{"compound": "Sr₃PdCu", "space_group": "No. 11", "method": "r2SCAN meta-GGA", "mean Bader basin volume V_Bader of Sr [Å³]": 27.4, "mean Bader basin volume V_Bader of Pd [Å³]": 44.3, "mean Bader basin volume V_Bader of Cu [Å³]": 40.3}
{"compound": "Ca₂PdF₆", "space_group": "No. 136", "method": "r2SCAN meta-GGA", "mean Bader basin volume V_Bader of Ca [Å³]": 11.9, "mean Bader basin volume V_Bader of Pd [Å³]": 15.5, "mean Bader basin volume V_Bader of F [Å³]": 16.4}